Simulation summary

Compound  Symmetry  System  Theory  Remark  Result
monoanion [Si(C6H5O3)(OH)4]⁻ in water solution  -  trigonal bipyramidal, singlet, ligand bound by 1 phenolic O; ligand, in any protonation state: maltolate  ωB97M-V/SMD//B3LYP-D4 with no outer waters  -  E_HOMO -8.443 eV; LUMO energy (may be a diffuse state) 0.806 eV; solvation free energy (continuum model) -287.5 kJ/mol; magnitude of the dipole moment with the center of mass as origin 12.58 D
interstitial O2 in amorphous In-Zn-O (In:Zn = 1:3)  -  at a site beside a void where it rests at charge 0 as a triplet O2 molecule, with O bonded to Zn at 2.36 Å, and O bonded to Zn at 2.31 Å, Fermi level at the conduction band minimum, against O2 gas  r²SCAN  a learned potential made the glass; not checked against measurements, and a related check on crystals missed; without dispersion; one site in one model  defect formation energy E^f[X^q] for q = -1 1.25 eV; defect formation energy E^f[X^q] for q = -2 0.93 eV
SiH4/α-cristobalite SiO2(101) with 4.9 Cl nm⁻²  -  intact molecule, surface coverage 0.61 nm^-2  r2SCAN+rVV10  -  net Bader charge of the adsorbate 0.00 e; E_vac(after adsorption) − E_vac(before adsorption) 0.01 eV
InGaZnO4 quenched into the amorphous state at 3 K ps⁻¹  -  O atom (bonded to 2 In and 2 Ga at 1.85 to 2.45 Å), quenched structure 1, no defects  HSE06 on r2SCAN geometries  such values missed their lab check; a learned potential made the glass  electric quadrupole coupling constant C_Q of the O-17 nucleus 3.67 MHz
free pair of neutral vanadium and zinc atoms  -  classical trajectories on the repulsive branch of the lowest potential curve found, V impinging on stationary Zn, laboratory impact energy  scalar-relativistic r2SCAN  not checked against measurements  elastic stopping cross section at 178 eV 301 eV Å²; elastic stopping cross section at 534 eV 538 eV Å²; elastic stopping cross section at 1779 eV 932 eV Å²; elastic stopping cross section at 5337 eV 1450 eV Å²
CoSi2  Fm-3m  free-standing 1.13 nm thick (110) film, 6 atomic layers  PBEsol on rescaled r2SCAN geometries  -  density of states at the Fermi level 0.390 states/(eV atom)
4H-SiC  -  F interstitial, Δμ_i = 0 for all elements, relative to the elemental phases  rev-vdW-DF2 with HSE06 band edges  a lower state may be missing; not checked against measurements  defect formation energy at mid-gap 0.95 eV; equilibrium charge state for a mid-gap Fermi level -1 e
GeH4 on the Si(100)-(2×1):Cl surface, one Cl on every dimer atom  -  intact molecule, surface coverage 0.85 nm^-2  r2SCAN+rVV10  not checked against measurements  adsorbate binding energy E_b (more negative = stronger binding) -0.14 eV
clean Si0.5Ge0.5(001)-2×1  -  band of the Si-H stretch of SiH bonded to Ge and two Si (one mode per cell) at the reacting site after the step AsH3(g) → AsH2* + H* (at the two atoms of one dimer (bare Si and bare Si)), in-plane cell area of 2.5 nm²  r2SCAN+rVV10  the product may have lower forms  ω_harm 2161 cm^-1; anharmonicity-corrected wavenumber (Morse model) 2081 cm^-1; harmonic wavenumber ν̃ of the deuterated analogue (D instead of H) 1555 cm^-1
diamond (C)  -  substitutional Ge impurity complexed with the vacancy, total magnetic moment 1 μB for q = +1 and 2 μB for q = 0  HISS  this method missed its lab check  (0/+) thermodynamic transition level above the valence band edge 0.38 eV; (0/+) thermodynamic transition level below the conduction band edge 5.64 eV
Al(C2H5)3F adsorbed at the Al-terminated γ-TiAl(110) surface  -  -  optB88-vdW//rev-vdW-DF2  the same calculation in rev-vdW-DF2 missed its lab check  ΔE_form (ref. Al(s), CH4(g), HF(g), H2(g)) 1.03 eV
O vacancy whose neighbors include 2 N in place of 2 O, near the interface of a-HfO2 on a-In2O3  -  at a depth of 2.4 Å in amorphous In2O3 from interface 1  HISS  one site in one model; a metastable level in HSE06; the glass itself may hold the carrier; a nearby site is lower; a lower state of another sort isn't counted; the same calculation in HSE06 missed its lab check  +2/+1 trap level above the valence band edge of amorphous In2O3 2.34 eV
gaseous HfCl3(OAc)⁺  -  doublet, cation of: (acetato)trichlorohafnium  ωB97X-D3(BJ)  -  most positive spin population of an individual chlorine atom from Hirshfeld analysis 0.50; Hirshfeld spin population on the acetato ligand 0.00
diffusion of the Cu self-interstitial along the coincidence interface of Al-terminated θ-CuAl2(001) with TiN(001)  -  matched at 1:4 surface cells, rotated by 0°, TiN strained by 0.3% and 0.3%  RPBE  the same calculation in r2SCAN missed its lab check; an idealized interface  segregation energy relative to the same defect in bulk CuAl2 (negative = favourable) -1.32 eV
amorphous Si2N2O surface model with NH2, OH and NH groups at respective areal densities of 1.7, 3.4 and 3.4 nm⁻²  -  reaction NH2* + BuSH → SBu* + NH3 (BuSH = butanethiol), A = 1.18 nm² per cell  ωB97M-V//r2SCAN+rVV10  not checked against measurements; its edge-sharing tetrahedra may be unusually reactive; one patch of a glass that a learned potential made; the gaseous product is hardly bound there; the slab has a lower form  ΔE_rxn (separated reactants → adsorbed products) -0.33 eV
zincblende AlN with 6.25% Zr and 2.08% charge-compensating vacancies on the cation sublattice  -  fully relaxed, single Al44Zr3N48 SQS  GGA-PBEsol  not checked against measurements  lattice parameter a 4.416 angstrom
polar orthorhombic (Pca21) ZrO2 with La on 6.25% of the cation sites and Mo on 3.12% of the cation sites  -  zero external stress, one Zr29La2MoO64 SQS supercell, one domain, index 1 for the long axis and 3 for the polar axis, pointing along P relative to fluorite  GGA-PBEsol  not checked against measurements  elastic tensor component C44 76 GPa; elastic tensor component C55 70 GPa; elastic tensor component C66 104 GPa
amorphous Ga2O3  -  Ga atom (bonded to 4 O; 2.85 Å from the defect) at an O vacancy holding two H (charge +2; as one H on metal and a hydroxyl; the missing O was bonded to 4 Ga; nearest metals Ga at 1.8 Å, Ga at 2.1 Å, Ga at 2.2 Å, Ga at 2.4 Å and Ga at 3.3 Å)  r²SCAN  not checked against measurements; a learned potential made the glass; without the cell's charged background, about 0.2 eV higher per unit of positive charge; with the core hole its sign may differ  Ga 1s binding energy shift in the initial-state approximation, relative to the Ga mean in the pristine film 0.25 eV; initial-state contribution to the Ga 1s binding energy shift, referenced to the same atom with no defect present 0.36 eV
O/c-TaN(100) (cubic phase) with 1.3 O atoms nm⁻² adsorbed on the originally clean surface  -  surface area of 0.77 nm² per cell  rev-vdW-DF2//r2SCAN+rVV10  a rebuilt layer, which a real surface needn't reach; the starting surface has a lower form  vacuum level relative to the Fermi level 4.31 eV; modification-induced work function change, ΔΦ 0.79 eV
Si2H6* dissociation to SiH3SiH2* + H* on Cl/Rh(111) with 6.0 Cl atoms/nm²  -  in-plane cell area 1.01 nm²  r2SCAN+rVV10//rev-vdW-DF2  the same calculation in rev-vdW-DF2 missed its lab check on clean surfaces' barriers; the saddle has no imaginary mode on a rigid slab; the saddle is mainly another motion than the bond's breaking; the slab's lower magnetic state isn't used  transition-state energy referenced to the vapor-phase reactant -0.36 eV
amorphous SiOCN with 11 at.% H (Si40O40N18C10H14 model)  -  reaction Si-N + H2 → Si-H + H-N of one molecule with one Si-N bond, at one 1.71 Å bond picked as typical, with the attacked Si bonded to 1 O and 3 N, and the leaving N to 3 Si at angles of 117° and 135° to the bond, with the molecule beside it, before it reacts  r2SCAN+rVV10  the glass is a bond-switching model  distance of the departing nitrogen atom from the attacked silicon atom 1.73 angstrom; Si–H distance (attacked atom to the molecule's attacking atom) 2.73 angstrom; distance between the attacking H of the molecule and the transferred H 0.73 angstrom; distance d(N–H) between the leaving and transferred atoms 2.15 angstrom
beta-Si3N4  -  Si on the N site, N site in a shell of 3 Si, mean radius 1.73 Å, charge states +1 and 0 with net moments of 0 μB and 1 μB respectively  DD-r2SCAN  one charge is never the lowest (negative U); such values missed their lab check  vertical emission energy for radiative capture of an electron by the defect in charge state +1 1.32 eV; vertical absorption energy for exciting an electron from the defect at charge 0 to the conduction band 4.16 eV; vertical emission energy for radiative capture of a hole by the defect in charge state 0 2.79 eV; vertical hole photoionization energy of the defect in charge state +1 5.63 eV
elementary step CH3CH2CH3* + * → CH3CHCH3* + H* on Al3Ti(110) with Al termination  -  -  r2SCAN+rVV10//rev-vdW-DF2  the same calculation in rev-vdW-DF2 missed its lab check  forward activation barrier from the adsorbed reactant 1.58 eV; transition-state energy referenced to the vapor-phase reactant 1.32 eV
the reaction CH3F* → CH3* + F* on Mo(110)  -  -  rev-vdW-DF2  this method missed its lab check  forward activation barrier from the adsorbed reactant 0.70 eV; transition-state energy referenced to the vapor-phase reactant 0.36 eV
amorphous TiO2 with 4.1 OH/nm²  -  H2O adsorbed on a full inhibitor layer of ethanol (bound by EtOH + OH* → C2H5O* + H2O; 4.1 per nm²), A = 1.46 nm² per cell  transition-state theory on HSE06-D3(BJ)//r2SCAN+rVV10  r2SCAN+rVV10 missed its lab check on layers' densities and losses; one patch of a glass that a learned potential made  activation energy for molecular desorption from the Arrhenius equation at 250 °C 0.67 eV; log10 of the molecular desorption rate constant in s⁻¹ at 150 °C 8.6; log10 of the molecular desorption rate constant in s⁻¹ at 250 °C 10.2; log10 of the molecular desorption rate constant in s⁻¹ at 350 °C 11.2; log10 of the molecular desorption rate constant in s⁻¹ at 450 °C 12.0
AlN  -  Cl interstitial migration, path: the lowest for long-range travel, charge +1  r²SCAN  not checked against measurements  diffusion energy barrier 1.51 eV; pressure derivative of the migration barrier, dE_m/dP 1.7 Å3; strain derivative of the migration barrier for biaxial strain in the (001) plane (tensile positive) -250 meV/%; lowest (signed) strain coefficient of the migration energy among orientations, under uniaxial tension along [100] -121 meV/%; maximum strain derivative of the migration barrier over orientations, uniaxial stress along [100] (tensile strain positive) -25 meV/%
polar o-phase (Pca21) Hf0.5Zr0.5O2 (110) film with 8 layers of metal ions and vacuum on both sides  -  polarization along the c axis, alternating Hf/Zr layers, coverage of 3 H2O per 37 Å² on each surface  one-shot HSE06 on r2SCAN+rVV10 orbitals and geometries  not checked against measurements  energy with respect to the bulk monoclinic (P21/c) phase and isolated H2O at 0 K -10.1 meV per cation; E_rel of the parent crystal (reference: bulk monoclinic P21/c) 66.7 meV per cation
oxygen vacancy complexed with fluorine in the vicinity of the interface of amorphous Al2O3 with bixbyite-type In2O3(001)  -  at a depth of 5.2 Å in amorphous Al2O3 from interface 1  HSE  one site in one model; a nearby site is lower; a lower state of another sort isn't counted; a lower structure may be missing; includes a wider rearrangement of the stack; not checked against measurements  binding energy (positive if bound) relative to interstitial F 5.2 Å into the amorphous Al2O3 (Fermi level at the VBM of bixbyite In2O3) 2.60 eV; binding energy (positive if bound) relative to interstitial F 5.2 Å into the amorphous Al2O3 (Fermi level at mid-gap of bixbyite In2O3) 3.95 eV
amorphous phase of In-Ga-Zn-O with 2:2:1 cation stoichiometry  -  Ga atom (bonded to 5 O at 1.82 to 2.23 Å), quenched structure 7, no defects  HSE06 on r2SCAN geometries  such values missed their lab check; a learned potential made the glass  nuclear quadrupole coupling constant C_Q of ⁷¹Ga -29.4 MHz
In2O3 (Ia-3) with Cl on 4.17% of the O sites (1.9×10²¹ cm⁻³)  -  periodic array of neutral dopants, at the undoped r2SCAN lattice, no spin-orbit coupling  TASK on r2SCAN geometries  the same calculation in HSE06 missed its lab check  BM shift (undoped host, RBA, same electron density n) 1.623 eV; electron optical mass (pristine host, rigid-band model, same carrier concentration) 0.461 m0; bare plasma frequency ω_p of the pristine host under rigid-band n-type doping to the same carrier density 2.39 eV
MgO  Fm-3m  Sb on Mg's site, charge +3, no free-carrier scattering, 1e20 defects/cm³, 300 K, relaxation-time approximation  PBEsol (partly with r2SCAN force constants) + T-matrix and Boltzmann transport  the same calculation in r2SCAN missed its lab check on dopants that give free carriers; the defect's scattering is probably a little low  phonon frequency f_50 at 50% of the accumulated κ_ph 6.0 THz; cutoff phonon mean free path for 50% accumulation of κ_lat 23 nm
initially bare Cu(111), after adding 9.1 Cl per nm²  -  one impact of a neutral 25 eV Ar atom, incident along the normal, on a line that passes 0.30 Å from Cu 0.5 Å below the top and 1.30 Å from Cu 2.5 Å below the top, slab at 0 K, depths below the host's highest atom, negative above it  r2SCAN molecular dynamics  one trajectory, not a mean  kinetic energy carried by the projectile 40.9 fs into the trajectory 2.39 eV; kinetic energy carried by the projectile 58.3 fs into the trajectory 2.70 eV; kinetic energy carried by the projectile 76 fs into the trajectory 2.87 eV; kinetic energy carried by the projectile 92.5 fs into the trajectory 3.19 eV; kinetic energy carried by the projectile 108.9 fs into the trajectory 3.33 eV; kinetic energy carried by the projectile 125.1 fs into the trajectory 3.34 eV